{"formula": "SnGeSb₄Te₈", "sg": "P1", "xc": "HSE06@PBE", "remark": "doubtful: the step to a band edge, which was taken from another method's bands, may not hold here", "calculated band gap E_g [eV]": 0.39}